With ωB97X-D3(BJ), we obtain for the product complex of the gas-phase protolysis Al(N(CH3)2)3 + HCOOH → Al(N(CH3)2)2(HCOO) + HN(CH3)2 (S = 0) a r_Al–N (bond cleaved in the reaction) of 2.01 Å, a Mayer bond order (MBO) of the Al–N bond cleaved during the reaction of 0.61, a r_H–O (bond cleaved in the reaction) of 2.88 Å, a Mayer bond order (MBO) of the H–O bond cleaved during the reaction of 0.00, a r(Al–O) for the bond made in the reaction of 1.81 Å and a MBO of the Al–O bond that forms in the reaction of 0.87. Calculations on SiH2F2/Mo3Si(110) (Si-terminated) with detailed balance with unit sticking on r2SCAN+rVV10//rev-vdW-DF2 (remark: the same calculation in rev-vdW-DF2 missed its lab check on binding energies) yield a lg(k_des/s⁻¹) at T = 200 °C of 0.1, a lg(k_des/s⁻¹) at T = 300 °C of 3.0 and a lg(k_des/s⁻¹) at T = 400 °C of 5.1. Calculations on Ag on Hf's site in HfN (space group Fm-3m) (rich limits set by the pure elements or spontaneous vacancies, ignoring other compounds) with RPBE on r2SCAN geometries (remark: not checked against measurements) yield a heat of solution of bulk silver at the Hf-rich limit of 3.78 eV and a heat of solution of bulk silver at the N-rich limit of 3.01 eV. With transition-state theory on optB88-vdW//r2SCAN+rVV10, we obtain for the reaction N-H* + HfCp2Cl2 → N-Hf(C5H5)Cl2* + CpH (HfCp2Cl2 = dichlorobis(cyclopentadienyl)hafnium) on amorphous Si3N4 with 4.3×10¹⁴ cm⁻² NH2 and 4.3×10¹⁴ cm⁻² NH (1.16 nm² supercell, gas pressure 10 Pa) (remark: r2SCAN+rVV10 missed its lab check on sticking probabilities; a higher saddle may lie on the way; its edge-sharing tetrahedra may be unusually reactive; one patch of a glass that a learned potential made; the adsorbed and transition states count from slightly different forms of the surface; the slab has a lower form; with estimated vibrations) a log10 k_fwd (k_fwd in s⁻¹, adsorbed reactant) at 250 °C of -3.4. With r2SCAN with semicore states, we obtain for the 36 Zn atoms in amorphous indium gallium zinc oxide with an atomic ratio of In:Ga:Zn = 1:1:2 (defect-free, melt-quenched sample 5) (remark: such values missed their lab check; a learned potential made the glass) an absolute zinc-67 quadrupolar coupling C_Q averaged over all zinc atoms of 22.6 MHz, a mean absolute ⁶⁷Zn C_Q of the 31 ZnO4 sites of 22.1 MHz and a mean absolute ⁶⁷Zn C_Q of the 4 ZnO5 sites of 17.8 MHz. Calculations on Ti migration by the vacancy mechanism in Mo (space group Im-3m) (path: the lowest for long-range travel, on Mo's site, paired with a vacancy of Mo) with DFT-PBEsol (remark: a rival form or path lies close; this method missed its lab check) yield a ΔP_min, lowest principal value of the transition-state elastic dipole tensor less the orientational average of the ground-state one (P > 0 for expansion) of -4.3 eV, a middle eigenvalue of ΔP = P_saddle − ⟨P_ground state⟩, with ⟨ ⟩ the average over orientations (positive for lattice expansion) of 3.0 eV and a largest eigenvalue of ΔPij = Pij(saddle) − ⟨Pij(ground state)⟩ averaged over orientations (positive for lattice expansion) of 3.0 eV. With HSE06 ΔSCF on r2SCAN+rVV10 geometries, we obtain for a Hf atom (in Cl2HHfSe; bonded to 2 Cl and Se, and to 2 O of the surface) of the adsorbed product of the step O-HfCl3* + H2Se → O-HfCl2(SeH)* + HCl (earlier: HfCl4 binds at O-H and loses Cl as HCl) on low-cristobalite SiO2 (101) facet terminated by single silanols at 4.9/nm² (adsorbed at a surface density of 0.61 × 10¹⁴ per cm²) (remark: not checked against measurements; the product may have lower forms; less sure for a transition metal in a compound) a Hf 4f7/2 BE shift from Hf with 4 bonded Cl neighbors in HfCl4 vapor of -1.33 eV. Calculations on the aqueous cleavage of the Si-H bond of Si(SiH3)3-H (a cluster model of silicon) by acid hydrolysis with H3O⁺ (3 additional explicit water molecules, 1 M etchant, direct pathway without adduct formation) with PBE0-D3(BJ)/SMD//B3LYP-D4 (remark: this method missed its lab check; probably too high, as the hydronium must stay beside the bond) yield a ΔG(separated reactants → reactant complex) at 25 °C of 31.9 kJ mol⁻¹, a transition-state Gibbs energy with respect to the separated reactants at 25 °C (Si-O bond forming, Si-H bond breaking, 3 hydrogen transfers) of 130.6 kJ mol⁻¹ and a relative Gibbs energy of the post-reaction complex (25 °C, separated reactants as zero) of 10.7 kJ mol⁻¹.